## antipolar Pbca polymorph of HfO2 co-substituted with aluminum (6.25% of metal sites) and gadolinium (6.25% of metal sites) and compensated by oxygen vacancies (3.12% of oxygen sites), fully relaxed, single Hf28Al2Gd2O62 SQS
HSE06 on r²SCAN+rVV10 geometries results
remark: not checked against measurements; 4f levels left out
computed bandgap (counting any defect levels): 5.74 eV

## antipolar orthorhombic (Pbca) HfO2 doped with 6.25 cat.% Gd, charge-compensated by oxygen vacancies on 1.56% of the O sites, +2% biaxial strain relative to the polar phase's (111) plane, lowest-energy orientation for this phase, one Hf30Gd2O63 SQS cell
HSE06 on r²SCAN+rVV10 geometries results
remark: not checked against measurements; 4f levels left out
computed bandgap (counting any defect levels): 5.65 eV

## polar Pca2₁ phase of ZrO2 with 6.25 cat.% Pr and compensating vacancies on 1.56% of O sites, zero pressure, single Zr30Pr2O63 SQS realization, uniform (no nucleation or domain walls) switching via Pbcm with through-plane O displacement past the cations
HSE06 on r²SCAN+rVV10 geometries results
remark: 4f levels left out
computed bandgap (at the transition state): 4.77 eV

## Ca/Hf co-substituted wurtzite AlN with cation-site fractions of 8.33% Ca and 8.33% Hf, (0001) film with εxx = εyy = 0% in the film plane, one Al40Ca4Hf4N48 SQS supercell, all dipoles reversed together via the layered hexagonal structure
HSE06 on r²SCAN+rVV10 geometries results
computed bandgap (at the transition state): 2.92 eV

## Ruddlesden-Popper Sr5Ti4O13 supercell (2 f.u.) containing 2 La and 2 Na on the Sr sublattice, relaxed to zero stress, lowest-energy configuration sampled, SG P1
DD-PBE0 on r²SCAN+rVV10 geometries results
remark: not checked against measurements; its symmetry isn't settled
computed bandgap: 3.64 eV

## antipolar orthorhombic (Pbca) Hf0.5Zr0.5O2, clamped to the polar phase's (011) plane at +3% biaxial strain, in its own lowest orientation, one quasi-random Hf16Zr16O64 cell
DFT-PBEsol results
remark: not checked against measurements
computed bandgap: 3.81 eV

## (Y, Mo)-codoped t-HfO2 (P42/nmc) with dopants on 6.25% and 3.12% of cation sites, respectively, fully relaxed, single Hf29Y2MoO64 SQS
DFT-PBEsol results
remark: not checked against measurements; the tetragonal cell has distorted in this method
computed bandgap (counting any defect levels): 2.16 eV

## (La, P)-codoped t-HfO2 (P42/nmc) with dopants on 3.12% and 3.12% of cation sites, respectively, fully relaxed, single Hf30LaPO64 SQS
DFT-r2SCAN results
remark: not checked against measurements; the tetragonal cell is distorted, and is tetragonal only on average
computed bandgap (counting any defect levels): 5.13 eV

## layered hexagonal (held flat) AlN with Be on 4.17% of the cation sites and Si on 4.17% of the cation sites, stress-free, one quasi-random Al44Be2Si2N48 cell
HSE06 on r²SCAN+rVV10 geometries results
remark: this method missed its lab check
computed bandgap (counting any defect levels): 4.63 eV

## polar orthorhombic (Pca21) ZrO2 with Tm on 6.25% of the cation sites and compensating vacancies on 1.56% of the O sites, stress-free, one quasi-random Zr30Tm2O63 cell, lowest unconstrained path found for polarization reversal in 32 formula units
HSE06 on r²SCAN+rVV10 geometries results
remark: 4f levels left out
computed bandgap (at the transition state): 5.28 eV

## polar Pca2₁ phase of ZrO2 with 3.12 cat.% Be and compensating vacancies on 1.56% of O sites, (111) film, -2% biaxial strain, Zr31BeO63 SQS cell, homogeneous polarization switching via the tetragonal phase
HSE06 on r²SCAN+rVV10 geometries results
computed bandgap (at the transition state): 5.50 eV

## Sr/Ti co-substituted wurtzite AlN with cation-site fractions of 8.33% Sr and 8.33% Ti, fully relaxed, single Al40Sr4Ti4N48 SQS
DFT-PBEsol results
remark: the same calculation in HSE06 missed its lab check
computed bandgap (counting any defect levels): 1.61 eV